Simulation summary

DFT-r2SCAN gives Sc substituting for Y in Y2Pd9Te [P4/mmm] (1 in 4) a substitution energy of 0.03 eV.
SOGGA gives the (100) surface of Sc4GeS3 [I4/mmm] (13.1 Å film) a computed bandgap energy of 0.00 eV.
DFT-PBEsol predicts that Bi substituting for S (site 3 of 9) in a sheet of Hf3Zr2S9Te (1 in 18) (remark: doubtful) has a work function φ of 5.21 eV.
DFT-PBEsol predicts that the (100) surface of Ca2Au2Al [C2/c] (9.8 Å film) (remark: doubtful) has a work function φ of 2.91 eV.